Simulation summary

hexagonal Al₃AuPd₂Hf₃ (No. 189); DFT-r2SCAN; bulk elastic modulus: 152 GPa
tetragonal HfMg₂Sc (No. 99); DFT-r2SCAN; bulk elastic modulus: 58 GPa